Simulation summary

r2SCAN+SOC predicts that lithium perrhenate (P-1) has a valence spin splitting of 0.00 meV, a valence spin splitting coefficient α of 0.00 eV Å, a conduction spin splitting of 0.00 meV and a conduction spin splitting coefficient α of 0.00 eV Å. r2SCAN+SOC predicts that NaCe2N3 (Immm) has a valence spin splitting of 0.00 meV, a valence spin splitting coefficient α of 0.00 eV Å, a conduction spin splitting of 0.00 meV and a conduction spin splitting coefficient α of 0.00 eV Å.